First-principles data

* monoclinic Cd4HgS3Te2 (space group No. 8), (010) face, 6.5 Å thick: DFT-PBEsol surface energy per unit area 0.33 J m⁻²
* Zr2AuAg (space group I4/mmm), (100) surface, 10.6 Å film: PET-MAD-S 1.6 (machine-learned potential) surface energy per unit area 1.56 J m⁻²
* orthorhombic SrIrIn2 (space group No. 63), (001) face, 4.0 Å thick: DFT-PBEsol surface energy per unit area 1.00 J m⁻²
* hexagonal TiNb2Zn6 (space group No. 191), (10-10) face, 12.6 Å thick: TM (remark: doubtful: it includes the strain energy of another functional's geometry) surface energy per unit area 2.14 J m⁻²
* trigonal PdNiAuIn2 (space group No. 156), (11-20) face, 4.4 Å thick: HISS (remark: doubtful: it includes the strain energy of another functional's geometry) surface energy per unit area 0.97 J m⁻²
* tetragonal La4AgIn (space group No. 123), (110) face, 11.1 Å thick: r²SCAN+D3(BJ)-ATM surface energy per unit area 0.84 J m⁻²
* trigonal FeCo2 (space group No. 164), (11-20) face, 7.9 Å thick: DFT-r2SCAN surface energy per unit area 2.50 J m⁻²
* orthorhombic Ni5As2 (space group No. 72), (010) face, 11.2 Å thick: SevenNet-0 (machine-learned potential) surface energy per unit area 1.48 J m⁻²
* orthorhombic Ga2BAs2Sb (space group No. 44), (100) face, 5.8 Å thick: DFT-PBEsol surface energy per unit area 0.80 J m⁻²
* tetragonal Mn4Co3Ni (space group No. 139), (100) face, 10.0 Å thick: MEAM (force field) surface energy per unit area 1.60 J m⁻²
* tetragonal AgAl4 (space group No. 139), (101) face, 11.4 Å thick: DFT-r2SCAN surface energy per unit area 1.02 J m⁻²
* tetragonal LaIr2GaGe (space group No. 129), (100) face, 10.5 Å thick: DFT-PBEsol surface energy per unit area 1.50 J m⁻²